| formula | space group | system | method | remark | result |
|---|---|---|---|---|---|
| Zn2PtAg | P4/mmm | - | SCAN+rVV10 | - | cell volume per atom 14 Å³ per atom |
| AlB3SbAs3 | Cm | - | DFT-r2SCAN | - | cell volume per atom 17 Å³ per atom |
| Au2GeSiS4 | Fmm2 | - | DFT-PBEsol | without LO-TO splitting | highest phonon wavenumber at q = 0 (without LO–TO splitting) 496 cm-1 |
| BaRhAl2 | R-3m | - | PET-OMat-S (machine-learned potential) | without LO-TO splitting | highest phonon wavenumber at q = 0 (without LO–TO splitting) 346 cm-1 |
| Cu2AlGaS4 | I-4 | - | DFT-r2SCAN | - | cell volume per atom 18 Å³ per atom |
| In2SeBr4 | I4/mmm | - | DFT (LDA) | - | m_e* 0.48 m_e |
| La2Ir2Ni | Immm | - | rev-vdW-DF2 | - | calculated bandgap 0.0 eV |
| W3CuAl2 | P2/m | on the lattice of Ti3CuAl2 | DFT-HSE06 | - | calculated bandgap 0.0 eV |